DFT results

HSE06 gives triclinic C15H12AgF3N4O3S [P-1, triclinic] a computed energy gap of 4.0 eV.
r2SCAN predicts that hexagonal Sn3IrLa3Ge2 [P-62m, hexagonal] has a bare conduction-electron plasma energy Ep of 2.98 eV, a lowest principal unscreened plasma frequency of 2.23 eV, a lowest plasmon energy ħω_pl of 13.58 eV, a solar absorptance of an opaque sample of 45 %, a luminous transmittance T_lum for a 10 nm thin film of 22 % and a width of the hyperbolic frequency range of 0.00 eV.
r2SCAN gives orthorhombic Au5LaGe2 [Immm, orthorhombic] a worst-axis resistivity scaling figure of merit ρ0 × λ of 20.0 ×10⁻¹⁶ Ω m².
r2SCAN+U gives monoclinic Ti2PuCaO6 [Pc, monoclinic] an average volume per atom of 12 A^3/atom.
r2SCAN+U predicts that monoclinic Pd2NiNa2O6 [C2/m, monoclinic] has an E_form of -1.2 eV atom⁻¹.
r2SCAN+U gives trigonal BiCrP2O8 [P-3m1, trigonal] a mean Bi Bader volume of 16.9 Å³, a mean Cr Bader volume of 7.7 Å³, a mean P Bader volume of 2.7 Å³ and a mean O Bader volume of 14.5 Å³.
r2SCAN gives Li2CaEuF8 [I-4] a net spin moment of 0.4 μB per atom.
r2SCAN+U predicts that LiAgCoCl6 [C2/c] has an EFG Vzz (Li) of 0.06 ×10²¹ V/m², a Li quadrupolar asymmetry parameter ηQ of 0.21, an unsigned quadrupole coupling constant (QCC) of Li of 0.061 MHz, a highest pure quadrupole resonance frequency of lithium of 0.031 MHz, an EFG Vzz (Ag) of -9.57 ×10²¹ V/m² and an Ag quadrupolar asymmetry parameter ηQ of 0.17.
r2SCAN predicts that LaCdB5O10 [P21/c] has a band-gap shift per unit pressure of 56.1 meV/GPa, a computed band gap volume deformation potential of -8.16 eV, a computed direct band gap deformation potential ∂Eg,dir/∂ln V of -7.63 eV and a B of 145 GPa.
r2SCAN gives tetragonal Ag3SrBa2 [P4/mmm, tetragonal] a λ_dip (reflectance) of 670 nm and a reflectivity at the dip of 29 %.
r2SCAN predicts that cubic Cu3Zr [Fm-3m, cubic] has a spectral reflectance R(λ) at 450 nm of 49 %, a spectral reflectance R(λ) at 550 nm of 34 %, a spectral reflectance R(λ) at 633 nm of 49 % and a spectral reflectance R(λ) at 650 nm of 50 %.
r2SCAN+U gives orthorhombic GaNi2AgF8 [Cmmm, orthorhombic] a Weiss temperature θW of -24 K.
r2SCAN gives orthorhombic Sn4Ni2LaSr [Amm2, orthorhombic] a density of states at the Fermi level of 0.44 per eV per atom.
r2SCAN predicts that orthorhombic Al2InRhSc3Ge2 [Amm2, orthorhombic] has a rigidity modulus of 73.1 GPa, a Young modulus of 179 GPa, a Poisson's ratio σ of 0.22, a density of 5.63 g/cm3, a B of 108 GPa and an elastic anisotropy (universal index) of 0.16.
r2SCAN predicts that tetragonal PtLaCa [P4/mmm, tetragonal] has a spectral reflectance R(λ) at 450 nm of 35 %, a spectral reflectance R(λ) at 550 nm of 64 %, a spectral reflectance R(λ) at 633 nm of 62 % and a spectral reflectance R(λ) at 650 nm of 62 %.
r2SCAN gives orthorhombic Ni2Mg2Ge [Immm, orthorhombic] a shortest Ni–Ge bond length of 2.31 angstrom and a shortest Mg–Ni bond length of 2.73 angstrom.
r2SCAN gives orthorhombic RhTmGe [Pnma, orthorhombic] a shortest Rh–Ge bond length of 2.52 angstrom and a shortest Tm–Rh bond length of 2.95 angstrom.
r2SCAN gives orthorhombic Au2Ag6Sb [Immm, orthorhombic] a bare conduction-electron plasma energy Ep of 5.75 eV, a lowest principal unscreened plasma frequency of 5.07 eV, a plasmonic figure of merit −ε′/ε″ at 633 nm of 1.3, a solar absorptance of an opaque sample of 26 %, a luminous transmittance T_lum for a 10 nm thin film of 30 % and a width of the hyperbolic frequency range of 0.00 eV.
r2SCAN+U+rVV10 gives triclinic C12H18MnO14S2 [P-1, triclinic] an average volume per atom of 10 A^3/atom.
r2SCAN+rVV10 predicts that elpasolite LuNaCs2Cl6 has a highest pure quadrupole resonance frequency of chlorine of 4.06 MHz.
r2SCAN+rVV10 predicts that rhombohedral AgK3Se2 [R-3c, rhombohedral] has a convex hull distance ΔE_hull of 7 meV/atom, a cohesive energy per atom of 2.93 eV atom⁻¹ and a density of 3.09 g/cm3.
r2SCAN gives hexagonal La5Ge3Se [P63/mcm, hexagonal] an EFG Vzz (Ge) of 6.96 ×10²¹ V/m², a Ge quadrupolar asymmetry parameter ηQ of 0.19, an unsigned quadrupole coupling constant (QCC) of Ge of 33.0 MHz, a highest pure quadrupole resonance frequency of germanium of 5.48 MHz, an EFG Vzz (Se) of -1.82 ×10²¹ V/m² and a Se quadrupolar asymmetry parameter ηQ of 0.00.
r2SCAN+rVV10 predicts that triclinic HgPSeS2 [P-1, triclinic] has a CBM effective mass of 0.48 m0.
r2SCAN gives orthorhombic ordered In0.5Ga0.5N [Pmc21, orthorhombic] an a-axis hole effective mass of 0.38 m0, a mh* (∥ b) of 2.0 m0 and a hole effective mass along the c axis of 2.3 m0.
HSE06 predicts that triclinic SrH2Se2O6 [P-1, triclinic] has a computed energy gap of 5.8 eV.
r2SCAN+rVV10 gives monoclinic Au2HgS2 [C2/m, monoclinic] a valence-band density-of-states effective mass of 1.1 m0, a VB effective density of states at 300 K of 3.1e+19 per cm³ and an energy separation between the two highest valence bands of 0.23 eV.
r2SCAN predicts that orthorhombic Sn2In9Ba3 [Immm, orthorhombic] has a mean Ba Bader volume of 29.1 Å³, a mean In Bader volume of 30.2 Å³ and a mean Sn Bader volume of 33.2 Å³.
r2SCAN gives cubic ordered Ba0.5Ca0.5In0.5Ga0.5 [F-43m, cubic] a 5d-projected local density of states at the Fermi level per eV per barium atom of 0.30, a 3d-projected local density of states at the Fermi level per eV per calcium atom of 0.25, a 5s-projected local density of states at the Fermi level per eV per indium atom of 0.034, a 5p-projected local density of states at the Fermi level per eV per indium atom of 0.48, a 4s-projected local density of states at the Fermi level per eV per gallium atom of 0.055 and a 4p-projected local density of states at the Fermi level per eV per gallium atom of 0.48.
r2SCAN predicts that orthorhombic Ga3Co2Eu [Cmcm, orthorhombic] has a rigidity modulus of 51.3 GPa, a Young modulus of 130 GPa, a Poisson's ratio σ of 0.27, a density of 7.94 g/cm3, a B of 92.2 GPa and an elastic anisotropy (universal index) of 0.34.
r2SCAN+rVV10 predicts that orthorhombic Bi3MgBa2 [Pnma, orthorhombic] has an E_form of -0.9 eV atom⁻¹.
r2SCAN predicts that orthorhombic Ba2Ge2Se5 [Pnma, orthorhombic] has a r²SCAN bandgap excluding SOC of 1.59 eV.
r2SCAN predicts that Sn3(P2O7)2 [P21/c] has a hole effective mass along a direction 6° from [10−1] of 5.1 m0, a mh* (∥ b) of 7.0 m0 and a hole effective mass along a direction 4° from [101] of 13 m0.